| crystal | space group | case | theory | remark | result |
|---|---|---|---|---|---|
| ScZrTaO6 | P42nm | - | MACE-MPA-0+D3(BJ) (machine-learned potential) | - | energy of formation -3.43 eV per atom |
| SnSi<sub>2</sub>Ge<sub>3</sub> | P3m1, trigonal | - | HSE06 | - | volume 23.7 Å³ per atom |
| VTe2 | P-6m2 | on the lattice of MoTe2 | r2SCAN+rVV10 | - | mean distance to the nearest neighbour 2.693 Å; mean distance from the V site to its 6 nearest neighbours 2.693 Å |
| SrGeNb<sub>2</sub>O<sub>8</sub> | C2/m, monoclinic | - | SevenNet-0 (machine-learned potential) | without LO-TO splitting | top optical phonon 890 cm⁻¹ |